DFT results

rev-vdW-DF2 predicts that W(110) with adsorbed CHCCHCHCCH has a vibrational zero-point energy change accompanying adsorption of 0.06 eV, a Bader net charge Q_ads of -2.41 e, a change in work function due to adsorption of one adsorbate per 1.14 nm² of -0.59 eV and a maximum harmonic vibrational wavenumber of the adsorbate of 3045 cm⁻¹.